compound, symmetry, system, theory, remark, result
InGaZnO₄ in the amorphous state, -, "O atom (bonded to 4 In at 2.11 to 2.35 Å), pristine, quenched model 8", LAK on r2SCAN geometries, such values missed their lab check; a learned potential made the glass, quadrupole coupling C_Q of ¹⁷O 2.47 MHz
gaseous GaI3, -, name: gallium triiodide, CCSD(T)//ωB97X-D3(BJ), "not checked against measurements; probably a little low, as the bonds to iodine come out too short", vertical electron affinity 0.85 eV; anion vertical detachment energy 2.94 eV
the reaction AlCl* → Al* + Cl* on Al/Rh-terminated RhAl(110), -, -, harmonic transition-state theory on optB88-vdW//rev-vdW-DF2, the same calculation in rev-vdW-DF2 missed its lab check on barriers, "log10 of the forward rate constant in s⁻¹ (200 °C) 2.2; log10 of the forward rate constant in s⁻¹ (300 °C) 4.0; log10 of the forward rate constant in s⁻¹ (400 °C) 5.3; log10 of the backward rate constant in s⁻¹ (300 °C, per site at unit coverages) 11.6; log10 of the reaction probability per collision from the gas (300 °C) 0.0"
gaseous ReOBr, -, name: bromooxorhenium, binary-encounter-Bethe (BEB) theory on Hartree-Fock orbitals with an ωB97M-V threshold, not checked against measurements; Hartree-Fock's electronic state may differ from DFT's, total electron-impact ionization cross section at 70 eV 9.71 Å²; total electron-impact ionization cross section at 100 eV 9.44 Å²; total electron-impact ionization cross section at 200 eV 7.55 Å²; total electron-impact ionization cross section at 500 eV 4.48 Å²; total electron-impact ionization cross section at 1000 eV 2.73 Å²
gas-phase dissociation Ta(OMe)4⁺ → Ta(OMe)3⁺ + OCH3, -, -, ωB97M-V//ωB97X-D3(BJ), not checked against measurements, dissociation energy at 0 K 5.02 eV
O interstitial near the amorphous Al₂O₃/amorphous InGa₃Zn₂O₈ interface, -, "site in a-InGa₃Zn₂O₈ at 1.6 Å from interface no. 2, bound to 1 O in the +2 state and to 2 Ga plus 1 Zn in the -2 state, Fermi energy at the a-InGa₃Zn₂O₈ valence band edge, vs. O₂ molecules", HISS, one site in one model; includes a wider rearrangement of the stack; not converged with the cell's size; not checked against measurements, formation energy (charge +2) -3.19 eV
amorphous SiOₓ with x = 1.5 (modelled as Si44O66), -, "reaction Si-Si + H2O → Si-OH + H-Si of one molecule with one Si-Si bond, at one 2.31 Å bond picked as typical, with the attacked Si bonded to 1 O and 3 Si, and the leaving Si to 3 O and 1 Si at angles of 105°, 111° and 116° to the bond, at the transition state", r2SCAN+rVV10, the glass is a bond-switching model; other bonds change too, Bader charge of the attacked Si 1.90 e; Bader charge of the leaving Si 2.72 e; Bader charge of the molecule's O -1.29 e; Bader charge of the transferred H -0.30 e
the reaction Al(CH3)3* → Al(CH3)2* + CH3* on Al-terminated RuAl(100) precovered with 2.5 acac per nm², -, "1.61 nm² cell, acac: acetylacetonate", optB88-vdW//rev-vdW-DF2, the same calculation in rev-vdW-DF2 missed its lab check on clean surfaces' barriers, activation barrier from the adsorbed reactant 1.56 eV; energy of the transition state relative to the gas-phase reactant -0.15 eV
adsorbate-free Rh(111), -, "surface Rh atom (bonded to 9 Rh, and to N of the adsorbate; 0.1 Å above the adsorbate-free surface's top heavy atom; one of 3 alike) beside intact adsorbed benzotriazole, coverage 1.01 × 10¹⁴ cm⁻²", r2SCAN+rVV10, -, shortest bond length Rh-Rh 2.66 Å; longest bond length Rh-Rh 2.75 Å; bond length Rh-N (to the adsorbate) 2.22 Å
"Si(100)-(2×1), with one NH2 and one H on each dimer, and every NH2 on the same side of the row", -, "cell's unreacted Si-H bonds (2, held in place) around the step N-H* + MoO2Cl2 → N-MoO2Cl* + HCl, 1.2 nm² cell", PBEsol Born charges, "not checked against measurements; rough, from few k-points", "summed infrared intensity of their stretches (before the step, field normal to the surface) 33 km/mol"
an isolated pair of neutral Al and V atoms, -, "lowest electronic state found, spin-unrestricted", scalar-relativistic r2SCAN, "spin-contaminated, so the true ground state's may differ", net number of unpaired spins (1 Å apart) 2; net number of unpaired spins (1.1 Å apart) 2; net number of unpaired spins (1.6 Å apart) 2
gas-phase reaction SiH3(NMe2) → SiH2 + HNMe2, -, -, transition-state theory on ωB97M-V//PBE0-D3(BJ), not checked against measurements, log10 of the high-pressure rate constant in s⁻¹ (200 °C) -17.3; log10 of the high-pressure rate constant in s⁻¹ (300 °C) -11.9; log10 of the high-pressure rate constant in s⁻¹ (400 °C) -8.1
monoclinic (P21/c) ZrO2 with Se on 1.56% of the anion sites, -, "relaxed lattice, Zr₃₂O₆₃Se simulation cell", r2SCAN+rVV10, not checked against measurements, shortest edge of the pseudocubic cell 5.139 Å; middle edge of the pseudocubic cell 5.262 Å; longest edge of the pseudocubic cell 5.271 Å
a Si dangling bond (backed by two Ge and one Si) near the interface of HfO2/SiO2 on Si0.75Ge0.25(001) strained to Si, -, "0.6 Å into the Si0.75Ge0.25 from interface 4, the lower (001) face of Si0.75Ge0.25 against SiO2, total charge 0, reaction: Si-F + H2O → Si-OH + HF", RPBE, one path at one site in one model; not checked against measurements, forward barrier 1.45 eV; reverse barrier 1.24 eV; reaction energy (final less initial state) 0.21 eV
gas-phase ion-pair formation e⁻ + GaMe2(CF3) → GaMe2⁺ + CF3⁻ + e⁻, -, -, CCSD(T)//ωB97X-D3(BJ), not checked against measurements, thermochemical threshold energy at 0 K 7.55 eV
the gas-phase dissociation TaFCl4⁻ → TaFCl3 + Cl⁻, -, -, ωB97M-V//ωB97X-D3(BJ), not checked against measurements, dissociation energy at 0 K 2.80 eV
a free-standing (100) film of 8 cation layers cut from rock salt (Fm-3m) MgO, -, "at +2% biaxial strain, bare", one-shot HSE06 on r2SCAN+rVV10 orbitals and geometries, not checked against measurements, "surface energy (mean of both faces, relative to the equally strained crystal) 1.08 J/m²; energy relative to the bulk rock salt (Fm-3m) phase without strain 164.1 meV per cation; energy of the equally strained crystal that it was cut from relative to the bulk rock salt (Fm-3m) phase without strain 10.3 meV per cation"
Si₃N₄ in the amorphous state, -, "reaction Si-N + HF → Si-F + H-N of one molecule with one Si-N bond, at one 1.66 Å bond picked for a low product, with the attacked Si bonded to 4 N, and the leaving N to 2 Si at an angle of 113° to the bond, in the product", r2SCAN+rVV10, a learned potential made the glass; the molecule splits at another bond first; the attacked bond doesn't fully break, distance from the attacked Si to the leaving N 1.87 Å; distance from the attacked Si to the molecule's F 1.70 Å; distance from the molecule's F to the transferred H 3.93 Å; distance from the leaving N to the transferred H 1.01 Å
a free-standing (100) film of 6 cation layers cut from θ (C2/m) Al2O3, -, "indexed on a 11.8 × 2.9 × 5.6 Å cell, 2×1 cell, with 3 H2O taken up on each face per 33 Å² cell", r2SCAN+rVV10, not checked against measurements, surface stress along the cell's 5.81 Å edge (positive if tensile) 1.96 N/m; surface stress perpendicular to the cell's 5.81 Å edge (positive if tensile) 2.94 N/m; magnitude of the shear surface stress along the cell's 5.81 Å edge 0.13 N/m
gas-phase dissociation AlMe(SiMe3) → AlMe + SiMe3, -, -, B2GP-PLYP-D3(BJ)//ωB97X-D3(BJ), not checked against measurements, bond dissociation energy at 0 K 1.43 eV
hydrolysis in liquid water of the Si–C linkage of a SiF₃-CH₃ cluster representing a low-dielectric-constant organosilicate, -, "microsolvated by 2 additional waters, in pure water, associative channel", PBE0-D3(BJ)/SMD//B3LYP-D4, this method missed its lab check, Gibbs energy of the product complex relative to the separated reactants (25 °C) -58.9 kJ/mol
anatase modification of TiO₂, -, "orthorhombic Imma film, (100) orientation, biaxial strain of +1%", r2SCAN+rVV10, not checked against measurements, strain energy relative to the stress-free cell 6.6 meV per formula unit; mean in-plane stress (positive if tensile) 2.9 GPa
ligand dissociation step AlH(Me-amd)(ad) → AlH(ad) + Me-amd(ad) on the Al/Ir-terminated (110) face of IrAl, -, "Me-amd: N,N'-dimethylacetamidinate", rev-vdW-DF2, this method puts whole depositions too far uphill; a bond is so stretched that an adsorbate may be little more than its pieces, reaction energy (each species adsorbed separately) 0.98 eV
a-In-Zn-O (cation ratio In:Zn = 1:3), -, "O atom (bonded to 2 In and 2 Zn; 3.41 Å from the defect) at interstitial H (charge -1; as H on metal; nearest metals Zn at 1.6 Å, Zn at 1.8 Å, Zn at 1.8 Å, Zn at 2.5 Å and Zn at 3.3 Å)", LAK on r2SCAN geometries, such values missed their lab check; a learned potential made the glass; usually not the lowest form at this charge, quadrupole coupling C_Q of ¹⁷O 1.28 MHz
NbRh, "P4/mmm, No. 123", after r2SCAN structural relaxation, HSE06 + Boltzmann transport with a constant mean free path, not checked against measurements; the lattice has imaginary phonons at 295 K in one or more functionals, "transverse orbital magnetoresistance Δρ/ρ (averaged over three axes, with field times mean free path at 100 T nm) 0.37 %; transverse orbital magnetoresistance Δρ/ρ (averaged over three axes, with field times mean free path at 1000 T nm) 13 %; longitudinal orbital magnetoresistance Δρ/ρ (averaged over three axes, with field times mean free path at 100 T nm) 0.14 %; longitudinal orbital magnetoresistance Δρ/ρ (averaged over three axes, with field times mean free path at 1000 T nm) 5.4 %"
bare TiN(100) vs. amorphous SiO₂ (4.1 OH nm⁻²), -, "initial uptake of tricarbonyl(1,3-cyclohexadiene)ruthenium after the inhibitor acetylacetone (enol) (100 Pa; a layer with a one-molecule gap in each cell wherever it stays), p_precursor = 10 Pa", transition-state theory on optB88-vdW//r2SCAN+rVV10 (no better than guessing on published processes), "r2SCAN+rVV10 missed its lab check on sticking probabilities; first steps on ideal surfaces, not a film's selectivity; one patch of a glass that a learned potential made; the limits are for a further step that takes 1 s or no time; the slab has a lower form; this approach missed its lab check on selectivity; uptake on SiO2 may be too low; uptake on TiN(100) may be too low", lower limit of log10 of the uptake rate on TiN(100) over that on SiO2 (150 °C) -22.6; lower limit of log10 of the uptake rate on TiN(100) over that on SiO2 (250 °C) -18.3; lower limit of log10 of the uptake rate on TiN(100) over that on SiO2 (350 °C) -15.4; upper limit of log10 of the uptake rate on TiN(100) over that on SiO2 (150 °C) -14.1; upper limit of log10 of the uptake rate on TiN(100) over that on SiO2 (250 °C) -9.9; upper limit of log10 of the uptake rate on TiN(100) over that on SiO2 (350 °C) -8.5
"Ga–Sn pair (neutral atoms, isolated)", -, "lowest electronic state found, interaction energy divided by the bare nuclear Coulomb repulsion", scalar-relativistic r2SCAN, not checked against measurements, screening function (0.3 Å apart) 0.127; screening function (0.35 Å apart) 0.0998; screening function (0.4 Å apart) 0.0803; screening function (0.45 Å apart) 0.0643; screening function (0.5 Å apart) 0.0508; screening function (0.6 Å apart) 0.0332
substitutional Cl on one Al site 2.9 Å below the Al-terminated NiAl(100) surface, -, -, rev-vdW-DF2, "this method missed its lab check on pure metals; run without spin, though it may be magnetic", "segregation energy (from the like site 5.7 Å deep, negative if this site is favored) -0.48 eV"
an isolated pair of neutral S and Ar atoms, -, "lowest electronic state found, relative to the separate atoms", scalar-relativistic PBE0, not checked against measurements, interaction energy (1 Å apart) 81.96 eV; interaction energy (1.1 Å apart) 51.91 eV; interaction energy (1.2 Å apart) 32.78 eV; interaction energy (1.3 Å apart) 20.73 eV; interaction energy (1.4 Å apart) 13.17 eV; interaction energy (1.5 Å apart) 8.440 eV
"loss of one I atom from adsorbed SiBr₃I to the surface, forming SiBr₃* and I*, on Si-terminated WSi₂(112) in the tetragonal phase", -, -, r2SCAN+rVV10//rev-vdW-DF2, not checked against measurements; an adsorbate has partly split, reaction energy (each species adsorbed separately) -1.53 eV
amorphous SiO₂ containing 1.4 free OH per nm², -, "reaction Si* + H(Me2amd)(g) → Si(Me2amd)* + H* (on O) (Me2amd = N,N'-dimethylacetamidinate) at a top Si atom (originally bonded to 4 O), simulation cell with a 1.45 nm² cross-section parallel to the surface", HSE06-D3(BJ)//r2SCAN+rVV10, "not checked against measurements; a state may be metastable; one patch of a glass that a learned potential made; the site is in a strained three-membered ring; the surface is metastable, as it has a lower form", reaction energy of the ligand's uptake -1.70 eV
Nb₂B₃, "Cmcm, No. 63", -, r2SCAN, not checked against measurements, electron-phonon coupling constant λ 0.405; transport electron-phonon coupling constant λ_tr (along a) 0.420; transport electron-phonon coupling constant λ_tr (along b) 0.410; transport electron-phonon coupling constant λ_tr (along c) 0.395; logarithmic average phonon energy ω_log 35.5 meV